{"formula": "CrMgP2O7", "sg": "C2, No. 5", "xc": "r2SCAN+U", "calculated minimum vertical gap between the valence and conduction bands [eV]": 2.27}
{"formula": "ZrAgCsTe3", "sg": "Cmcm, No. 63", "xc": "HSE06 hybrid DFT", "calculated minimum vertical gap between the valence and conduction bands [eV]": 0.25}